Crystal  Symmetry  Case  Method  Remark  Result
diamond-cubic Ge  Fd$\bar{3}$m, cubic  hydrogen–vacancy defect pair (H$_{i}$–V$_{Ge}$), at the experimental lattice constants, 0 charge state, spin-1/2, near-Cs symmetry  PBEsol on HSE06 geometries  probably depends on the cell's size; sensitive to the k-mesh  spin population summed over all Ge atoms 0.98 electrons; spin population summed over all H atoms 0.02 electrons
bare Mo(110)  -  band of the antisymmetric Mo-O stretch of O bonded to C and three Mo (one mode per cell) at the reacting site before the step OMe* → O* + CH3* (earlier: OMe is adsorbed alone), 1.1 nm² cell  rev-vdW-DF2  such values missed their lab check in r2SCAN+rVV10  ν̃_harm 319 1/cm
zinc-blende BN  -  B-site Zn, charge +1, spin 1, about C3v symmetry, nucleus: B with 4 N at 1.56 to 1.57 Å, 2.78 Å from the atom with the most spin, mean of 6 alike  DFT-HSE06  -  e²qQ/h for ¹¹B -0.12 MHz; site spin magnetisation (Voronoi-cell integration) -0.002 electrons; integrated s spin density inside the atomic PAW sphere -0.001 electrons; N$_p$↑ − N$_p$↓ in the atom's PAW sphere -0.002 electrons
amorphous In-Zn mixed oxide with a molar In-to-Zn ratio of 5:1  -  O atom (neighbours In at 2.10 Å (which has 5 O), In at 2.22 Å (6 O), In at 2.28 Å (6 O), In at 2.31 Å (5 O); 2.45 Å from the defect) at an O vacancy holding one H (charge +1; as H on metal; the missing O was bonded to 3 In and 1 Zn; nearest metals In at 1.8 Å, In at 2.0 Å, Zn at 2.2 Å, In at 2.4 Å and In at 3.4 Å)  HSE06 ΔSCF on r2SCAN geometries  not checked against measurements; a learned potential made the glass; includes a lasting rearrangement of the glass; without the cell's charged background, about 0.2 eV higher per unit of positive charge  O 1s core-level binding energy shift relative to the O average in the defect-free film 0.03 eV
AlN(10$\bar{1}$0) with one NH$_2$ on each surface Al atom and one H on each surface N atom  -  Si atom (in SiH3; bonded to 3 H, and to N of the surface) of the adsorbed product of the step N-H* + SiH3(NiPr2) → N-SiH3* + HNiPr2, adsorbed at an areal density of 1.08/nm²  PBEsol ΔSCF on r2SCAN+rVV10 geometries  its lab check passed, but had no case like this; the product may have lower forms  binding energy E$_b$ of the silicon 2p3/2 level with respect to the vacuum level of the surface without adsorbates (calibrated to one measured line) 104.99 eV
[Zr(HPO$_4$)(H$_2$PO$_4$)(OH)(H$_2$O)$_4$](aq) ⇌ [Zr(HPO$_4$)$_2$(OH)(H$_2$O)$_2$]⁻(aq) + 2 H$_2$O + H⁺(aq)  -  ligand, in any protonation state: phosphate  ωB97M-V/SMD//B3LYP-D4 with no outer waters and a literature proton hydration energy  this method missed its lab check; the method's mean absolute error on like measurements is 4.1 log units  acid dissociation exponent at 25 °C -2.2; ΔG° of reaction at 25 °C -12.7 kJ mol⁻¹
gas-phase formation of Ti(C$_2$H$_5$)(CH$_3$)Cl$_2$ and Al(C$_2$H$_5$)$_2$Cl from Ti(CH$_3$)Cl$_3$ and Al(C$_2$H$_5$)$_3$ via ligand exchange  -  -  PBE0-D3(BJ)//ωB97X-D3(BJ)  not checked against measurements; DFT didn't confirm the whole path; a lower saddle may exist  TS enthalpy at 298 K relative to separated reactants (singlet pathway, step 1 of 2) -28.1 kJ mol⁻¹
Si-site-doped SiGe (F-43m) with 7.3×10²⁰ Cd atoms per cm³ (3.12% of that sublattice)  -  ordered alloy phase, periodic dopants in the neutral charge state, undoped r2SCAN lattice vectors, spin-orbit effects omitted  DFT-r2SCAN  not checked against measurements; its carriers are neither clearly free nor bound; the valence band edge is ill-defined  theoretical average in-gap impurity band energy relative to the VBM 0.11 eV; theoretical lower edge of the impurity band (IB) in the bandgap relative to E$_V$ -0.07 eV; theoretical upper edge of the dopant-induced band in the gap with respect to the valence-band maximum 0.35 eV; occupancy of the in-gap impurity band 31 %; in-gap IB weight on Cd 11 %; proportion of the impurity-induced gap states on the cadmium atom's nearest neighbours 29 %
alpha-Al$_2$O$_3$  R$\bar{3}$c, rhombohedral  copper–carbon defect pair (Cu$_{i}$–C$_{O}$), global-minimum configuration found for each charge state  DD-r2SCAN  the spin is unsure; not checked against measurements  charge-state transition level (+/0) referenced to the VBM 4.87 eV; pressure coefficient of ε(+1/0) − E$_V$ 5 meV/GPa; pressure dependence of the (+1/0) level depth below E$_C$, d(E$_C$ − E$_T$)/dP 45 meV/GPa
OH-functionalized silicon (111) with a single Si-OH bond at each outermost atom  -  etch step (*Si)3Si(OH) + HF(g) + HF(g) → (*Si)3SiF + HF(g) + H2O(g) (HF replacing OH, with a second HF as the proton's relay), supercell cross-section 1.15 nm²  r2SCAN+rVV10  its k-points omit Γ, so the gap may be too wide  E$_{HOMO}$ (slab, before reaction, vs. vacuum) -4.56 eV; LUMO level of the slab before the etch step (E$_{vac}$ = 0) -3.26 eV; top of the slab's occupied states relative to vacuum at the end of the step, with any evolved gas removed -4.76 eV
bare (110)-oriented RuO$_2$ surface  -  ordered monolayer of the amine C8H19N (R-NH2 → RNH2*, R = octyl)  rev-vdW-DF2  this kind of calculation missed its lab check; r2SCAN+rVV10's magnetism here may be an artefact; at one density or more, without spin, though the layer may be magnetic  most favourable monolayer density in terms of energy per molecule (of 2.55, 3.4 and 5.1) 2.55 molecules/nm²
β-Si$_3$N$_4$(0001) with respective NH$_2$ and NH surface densities of 6.0 and 6.0 nm⁻²  -  reaction N-Zr(NH2)2(NMe2)* + NH3 → N-Zr(NH2)3* + HNMe2 (co-reactant's ligand exchange; following N-H* + Zr(NMe2)4 → N-Zr(NMe2)3* + HNMe2 and then N-Zr(NMe2)3* + NH3 → N-Zr(NH2)(NMe2)2* + HNMe2 and then N-Zr(NH2)(NMe2)2* + NH3 → N-Zr(NH2)2(NMe2)* + HNMe2; the grafted Zr is bonded to one N, one NH and one NH2 of the surface), slab area 1.50 nm² per cell  r2SCAN+rVV10  not checked against measurements; includes a rearrangement of the surface  E$_{ads}$ before reaction (negative = bound) -0.72 eV
monoclinic HfO2  P21/c  N on O's site next to Ti on Hf's site, charge 0, spin 1/2, on the O site with 3 Hf at a mean 2.08 Å, about C1 symmetry, nucleus: Ti with 6 O at 1.87 to 2.29 Å and 1 N at 1.95 Å, part of the defect, 1.95 Å from the atom with the most spin  r2SCAN on HSE06 geometries  not checked against measurements; this charge is never the stable one  ⁴⁷Ti quadrupolar coupling constant -28.7 MHz
beta-Ga2O3  C2/m  Be on Ga's site next to F on O's site, charge +1, spin 1/2, on the Ga site with 4 O at a mean 1.84 Å and the O site with 3 Ga at a mean 1.91 Å, about C1 symmetry, nucleus: Ga with 4 O at 1.82 to 1.87 Å, 3.38 Å from the atom with the most spin  DFT-HSE06  the isotropic part lacks core polarization  isotropic hyperfine parameter a(⁶⁹Ga) -24.3 MHz; b(⁶⁹Ga) (axial hf term, A∥ = a + 2b) 0.43 MHz
Ga7AlAs8  F-43m  Sc on Ga's site, an ordered alloy, on the 24g site with 4 As neighbours at a mean 2.46 Å, in the growth that favours it most, with chemical potentials relative to the elements of -3.19 eV for Sc and -0.9 eV for Ga  r2SCAN with HSE06 band edges  not checked against measurements  formation energy at the VBM for charge state 0 1.61 eV; formation energy for E$_F$ in the middle of the band gap 1.61 eV
polar Pca2₁ Hf$_{0.5}$Zr$_{0.5}$O$_2$ with cation-site fractions of 6.25% Zn and 6.25% W  -  fully relaxed, one Hf$_{14}$Zr$_{14}$Zn$_2$W$_2$O$_{64}$ special quasirandom structure (SQS), single-domain, x_1 along the long axis and x_3 along P, with P referenced to fluorite  DFT-HSE06  not checked against measurements  piezoelectric tensor component d$_{33}$ -1.8 pm/V; piezoelectric tensor component d$_{31}$ -9.4 pm/V; piezoelectric tensor component d$_{32}$ -1.6 pm/V; piezoelectric tensor component d$_{15}$ -6.6 pm/V; piezoelectric tensor component d$_{24}$ 6.5 pm/V; effective piezoelectric coefficient d33,f of a clamped film along c -4.21 pm/V
hydroxylated (101) surface of α-cristobalite SiO$_2$, 4.9 OH nm⁻², all single silanols  -  reaction O-Ni(C5H5)* + HCOOH → O-Ni(O2CH)* + CpH (co-reactant's ligand exchange; following O-H* + NiCp2 → O-Ni(C5H5)* + CpH; the grafted Ni is bonded to one O of the surface), periodic surface cell, 1.63 nm²  HSE06-D3(BJ)//r2SCAN+rVV10  not checked against measurements  reactant adsorption energy (negative if bound) -0.83 eV; energy of the separated products relative to the separated reactants 0.69 eV; reaction energy from separated reactants to separated products, best site found 0.03 eV; energy of the adsorbed products relative to the separated reactants, before desorption -0.12 eV; energy needed to release the adsorbed product into the gas phase 0.81 eV
amorphous InGaZnO4 (cooled at 3 K/ps)  -  O atom (bonded to 3 In and 1 Ga; 3.08 Å from the defect) at an O vacancy with one H 2.2 Å away (charge -1; as H on metal; the missing O was bonded to 1 In, 1 Ga and 2 Zn; the metals nearest to the vacant site are Ga at 1.7 Å, Zn at 1.8 Å, Zn at 2.3 Å, In at 2.4 Å and Zn at 2.9 Å)  HSE06 on r2SCAN geometries  such values missed their lab check; a learned potential made the glass; metals trap two of the electrons, and in HSE06 such forms are almost never as stable as charge +1  ¹⁷O quadrupolar coupling constant C_Q -1.68 MHz
GaN(10$\bar{1}$0) (clean surface)  -  O atom (bonded to C, and to Ga of the surface; one of 2 alike) of intact adsorbed CO2, adsorbed at an areal density of 1.01/nm²  r2SCAN ΔSCF on r2SCAN+rVV10 geometries  not checked against measurements  O 1s XPS chemical shift referenced to the O atom bonded to C in the free CO$_2$ molecule -4.91 eV; O 1s binding-energy shift excluding final-state relaxation, relative to O bound to C in gaseous CO$_2$ -1.65 eV; final-state effect on the O 1s core-electron binding energy shift from O bonded to C in gaseous CO$_2$ -3.26 eV
adsorbate-free Rh(111)  -  surface Rh atom (bonded to H and 9 Rh, and to Si of the adsorbate; 0.1 Å above the adsorbate-free surface's top heavy atom; one of 2 alike) beside intact adsorbed SiH2, adsorbed at an areal density of 1.01/nm²  r2SCAN+rVV10  partly dissociated, with a bond stretched by over 18%; at best metastable, as a reacted form is lower  d_Rh-H 1.63 angstrom; shortest Rh–Rh bond 2.65 angstrom; d$_{max}$(Rh–Rh) 2.77 angstrom; interatomic distance of the Rh-Si bond (substrate to adsorbate) 2.37 angstrom
SiO$_2$/4H-SiC structure with polar interfaces  -  C atom (bonded to 1 H at 1.09 Å and 3 Si at 1.86 to 1.87 Å; bonded to the added H; 3.9 Å into the 4H-SiC from the interface at the Si face (0001) of 4H-SiC) at a Si vacancy with added 2 H (charge 0; 3.0 Å into the 4H-SiC from the interface at the Si face (0001) of 4H-SiC) in a stack  DFT-HSE06  one small model of the interface  IAO atomic charge of carbon in the electronic ground state -0.99 e
HNEt2 adsorbed on Ir(111), with a quarter layer of O in fcc hollows (2×2)  -  adsorbed without dissociation, 0.98/nm²  rev-vdW-DF2  -  minimum N-Ir distance between adsorbate N and surface Ir 2.25 angstrom
oxygen interstitial near the heterointerface of an amorphous Al$_2$O$_3$ film on amorphous InGa$_3$Zn$_2$O$_8$  -  0.9 Å into the amorphous InGa3Zn2O8 from interface 2, bonded to 1 Al + 1 Ga + 1 O at charge +2, bonded to 1 Ga + 1 In + 1 Zn at charge -2, Fermi level at the VBM of amorphous InGa3Zn2O8, against O2 molecules  DFT-r2SCAN  one site in one model; the defect moves or rebonds away from this site; not checked against measurements  formation energy of the defect with charge q = +1 0.94 eV
amorphous In-Ga-Zn oxide (In:Ga:Zn = 1:1:2)  -  In atom (bonded to 4 O; to 5 O without the defect; 2.14 Å from the defect) at an O vacancy holding one H (charge -1; as H on metal; the missing O was bonded to 2 In and 2 Zn; nearest metals Zn at 1.7 Å, Zn at 2.0 Å, In at 2.1 Å, In at 2.1 Å and In at 3.1 Å)  DFT-r2SCAN  not checked against measurements; a learned potential made the glass; it may ionize in a larger cell; metals trap two of the electrons, and in HSE06 such forms are almost never as stable as charge +1; without the cell's charged background, about 0.2 eV higher per unit of positive charge; with the core hole its sign may differ  initial-state chemical shift of the In 1s binding energy from its mean in the defect-free film 0.65 eV; initial-state chemical shift of the In 1s XPS binding energy from the same atom's defect-free value 0.17 eV
dissociation of adsorbed Al(C$_2$H$_5$)$_3$ into adsorbed Al(C$_2$H$_5$)$_2$ and C$_2$H$_5$ on the Al-terminated θ-CuAl$_2$(001) surface bearing 1.1 hfac per nm²  -  1.83 nm² cell, hfac: hexafluoroacetylacetonate  harmonic transition-state theory on r2SCAN+rVV10//rev-vdW-DF2  the same calculation in rev-vdW-DF2 missed its lab check on clean surfaces' barriers; the surface itself rearranges; may be too fast, as any rise to the separated fragments isn't counted  decadic logarithm of the forward rate coefficient in s⁻¹ at 200 °C 8.8; decadic logarithm of the forward rate coefficient in s⁻¹ at 300 °C 9.3; decadic logarithm of the forward rate coefficient in s⁻¹ at 400 °C 9.7; log10 of the reactive sticking probability at 300 °C, assuming no blocking by the layer 0.0
loss of one H atom from adsorbed CH$_3$CH$_2$CH$_3$ to the surface, forming CH$_3$CHCH$_3$* and H*, on Al-terminated NiAl(100)  -  -  r2SCAN+rVV10//rev-vdW-DF2  not checked against measurements  ΔE$_{rxn}$ (species adsorbed separately) -0.61 eV
the aqueous cleavage of the Si-C bond of Si(OH)2F-CH3 (a cluster model of a low-k organosilicate) by F⁻ with NH4⁺  -  3 further explicit waters, etchant at 1 mol/L, its parts already together, associative path  DLPNO-CCSD(T)/CBS//B3LYP-D4 plus ωB97M-V/SMD solvation  this method missed its lab check  Gibbs free energy of the reactant complex relative to the separated reactants at 25 °C 14.6 kJ mol⁻¹; Gibbs free energy of the first transition state (Si-F bond formation) relative to the separated reactants at 25 °C 37.4 kJ mol⁻¹; ΔG(separated reactants → intermediate adduct) at 25 °C 20.5 kJ mol⁻¹; G$_{rel}$(TS2) at 25 °C (Si–C bond rupture and H transfer, separated reactants = 0) 173.2 kJ mol⁻¹; ΔG$_{PC}$ relative to isolated reactants (T = 25 °C) -88.2 kJ mol⁻¹
adsorbate-free W(110)  -  C atom (bonded to 3 H and N; one of 6 alike) of intact adsorbed ZrCp(NMe2)3, adsorbed at an areal density of 0.88/nm²  r2SCAN on r2SCAN+rVV10 geometries  partly dissociated, with a bond stretched by over 18%  net Bader charge of the carbon atom in the ground state 0.27 e; Bader charge of C with the core hole (hole charge included) -0.81 e; number of electrons gained by the adsorbate on core-hole formation from Bader analysis, which overestimates the charge transfer 0.63; initial-state C 1s CLS range over like atoms (max − min) 0.46 eV
individual Ca atom on a free-standing 1H-WSe$_2$ monolayer in which O occupies one Se site of the upper Se plane  -  -  HSE06+rVV10 on r2SCAN+rVV10 geometries  the same calculation in r2SCAN+rVV10 missed its lab check  E$_{bind}$ at the most favourable binding site, free-atom reference, positive when bound 1.70 eV; transition-state energy for penetration relative to the free atom 2.80 eV; energy relative to an adatom on the pristine sheet at its deepest site -0.95 eV; relative energy of the pass-through transition state (zero: adatom on pristine sheet) 3.55 eV
HfSSe/ZrS$_2$ van der Waals bilayer midway between AbC AcB and AbC BaC stacking, upper HfSSe layer with Se facing ZrS$_2$, S facing vacuum and Hf in between  -  bottom-up stacking notation, uppercase anions, strained into a commensurate 1×1 cell  optB86b-vdW  not checked against measurements  Δφ (electrostatic potential in vacuum, above minus below) 46.1 mV
amorphous In-Zn mixed oxide with a molar In-to-Zn ratio of 1:5  -  O atom (bonded to 2 In and 2 Zn; 3.26 Å from the defect) at an O vacancy (charge 0; the missing O was bonded to 1 In and 3 Zn; nearest metals Zn at 1.5 Å, Zn at 2.0 Å, Zn at 2.4 Å, In at 2.5 Å and Zn at 3.1 Å)  DFT-r2SCAN  such values missed their lab check; a learned potential made the glass  ¹⁷O quadrupolar coupling constant C_Q -2.31 MHz; EFG tensor asymmetry 0.73
zinc-blende GaAs  -  hydrogen–selenium defect pair (H$_{i}$–Se$_{As}$), charge +1, spin 1/2, about C3v symmetry, nucleus: Ga with 4 As at 2.44 to 2.45 Å, 6.82 Å from the atom with the most spin, mean of 3 alike  PBEsol on HSE06 geometries  this charge is never the stable one; the isotropic part lacks core polarization  isotropic hyperfine parameter a(⁶⁹Ga) 38.6 MHz; b(⁶⁹Ga) (axial hf term, A∥ = a + 2b) 3.12 MHz